1. amorphous SiO2 surface with OH at an areal density of 4.1 nm⁻², surface O atom (bonded to Si, and to C of the adsorbate; 2.3 Å below the adsorbate-free surface's top heavy atom) beside reacted CO2 (inserted into a surface Si-O bond), coverage 0.69 × 10¹⁴ cm⁻²: PBEsol ΔSCF on r²SCAN+rVV10 geometries (remark: its lab check passed, but had no case like this; one small patch, and a learned potential made the glass; the surface is metastable, as it has a lower form; other products may be lower) O 1s BE (vs. E_vac of the adsorbate-free surface, one-point calibration to experiment) 539.42 eV, O 1s core-level shift with respect to the substrate line 1.25 eV
2. low-density a-InGaZnO4 (ρ = 5.53 g/cm³), In atom (bonded to 5 O and 1 H; to 6 O without the defect; 1.97 Å from the defect) at an O vacancy holding one H (charge -1; as H on metal; the missing O was bonded to 3 In and 1 Zn; nearest metals In at 1.7 Å, Zn at 2.0 Å, In at 2.5 Å, In at 2.7 Å and In at 2.8 Å): r2SCAN (remark: such values missed their lab check, which had only other elements; a learned potential made the glass; it may ionize in a larger cell; metals trap two of the electrons, and in HSE06 such forms are almost never as stable as charge +1) ¹¹⁵In quadrupolar coupling constant C_Q -166 MHz, η (EFG) 0.67
3. diamond cubic Si, Al_Si–Fe_i, charge 0, spin 3/2, about Cs symmetry, nucleus: Al with 4 Si at 2.38 to 2.49 Å and 1 Fe at 2.46 Å, part of the defect, 2.46 Å from the atom with the most spin: PBEsol on HSE06 geometries aluminum-27 nuclear quadrupole coupling eQV_zz/h -11.5 MHz, Voronoi atomic spin population ρ 0.081 electrons
4. Heusler LiAg2In in Fm-3m, Fuchs–Sondheimer p = 0, no grain-boundary scattering, averaged over orientations: r²SCAN+SOC + a Boltzmann size-effect model (remark: not checked against measurements; its bulk resistivity comes from a calculation that missed its lab check) ρ(295 K) of a square wire, w = h = 5 nm 26.0 μΩ cm, ρ(295 K) of a square wire, w = h = 10 nm 16.6 μΩ cm, ρ(295 K) of a square wire, w = h = 20 nm 11.9 μΩ cm, ρ(295 K) of a square wire, w = h = 50 nm 9.15 μΩ cm
5. Rh(acac)(cod)–purge–CH3OH–purge sequence for thermal ALD of Rh on Rh(111), doses: 10 Pa for 2 s then 100 Pa for 10 s, with 5 s purges, acac: acetylacetonate, cod: 1,5-cyclooctadiene: a mean-field microkinetic model on r²SCAN+rVV10//rev-vdW-DF2 (worse than guessing on published processes) (remark: this model missed its lab check; the model has no sink for the precursor's carbon, so any that stays limits growth; the slab's lower magnetic state isn't used; no growth of Rh, with solid C favoured; that may be false, as this functional puts deposition too far uphill) net areal density of Rh atoms added per cycle at 100 °C 0.00 atoms/nm², net areal density of Rh atoms added per cycle at 200 °C 0.00 atoms/nm², net areal density of Rh atoms added per cycle at 300 °C 0.00 atoms/nm², net areal density of Rh atoms added per cycle at 400 °C 0.00 atoms/nm²
6. elementary step CH3N(CH)CH* → CH3NCH* + CH* on IrAl(110) with mixed Al/Ir termination: harmonic transition-state theory on r²SCAN+rVV10//rev-vdW-DF2 (remark: the same calculation in rev-vdW-DF2 missed its lab check on barriers) log10 of the rate constant of the forward reaction in s⁻¹ at 200 °C -2.9, log10 of the rate constant of the forward reaction in s⁻¹ at 300 °C -0.2, log10 of the rate constant of the forward reaction in s⁻¹ at 400 °C 1.8, log10 of the backward rate constant in site⁻¹ s⁻¹ at 300 °C and unit coverages 2.3
7. BH2 adsorbed on the Mo(110) surface precovered with 1.7 × 10^14 (CH3)3CN/cm², in-plane cell area 1.75 nm²: RPBE//rev-vdW-DF2 (remark: the same calculation in rev-vdW-DF2 missed its lab check on clean surfaces) ΔEf [BH3(g)/H2(g) reference] -2.12 eV
8. one Mg atom on free-standing pristine monolayer 1H-NbS2: r²SCAN+rVV10 on rev-vdW-DF2 geometries (remark: this method missed its lab check; noisy, as this method makes the sheet falsely magnetic) adsorption energy at the most stable site, relative to the isolated atom (positive = bound) 3.03 eV, energy at the penetration transition state, referenced to the free atom 1.37 eV